Calculated properties

compound  system  method  remark  result
m-HfO2  O-site vacancy (VO), lowest formation energy configuration for each q  HSE  the supercell may bias an open shell's anisotropy; its two charges lie on unlike sites or axes; not checked against measurements  (+1/0) charge transition level above the VBM at -1.5% hydrostatic volume change 4.032 eV; (+1/0) charge transition level above the VBM at +1.5% hydrostatic volume change 4.025 eV; CTL (+1/0) referenced to the valence band edge, -2% in-plane biaxial strain on (001) 4.129 eV; CTL (+1/0) referenced to the valence band edge, +2% in-plane biaxial strain on (001) 3.971 eV; (+1/0) charge transition level above the VBM at -1% strain under uniaxial stress along [100] 4.058 eV; (+1/0) charge transition level above the VBM at +1% strain under uniaxial stress along [100] 3.994 eV
InGaZnO4 in a low-density amorphous state at 5.53 g/cm³  O atom (neighbours Ga at 1.87 Å (which has 4 O), Ga at 1.91 Å (3 O), In at 2.12 Å (5 O); 3.0 Å from the defect) at an O vacancy (charge 0; the missing O was bonded to 1 In, 1 Ga and 1 Zn; nearest metals Ga at 1.5 Å, Zn at 1.7 Å, In at 2.1 Å, Ga at 2.8 Å and Ga at 3.3 Å)  r²SCAN  such values missed their lab check; a learned potential made the glass  ¹⁷O quadrupolar coupling constant C_Q 6.20 MHz; asymmetry parameter of the nuclear quadrupole interaction 0.11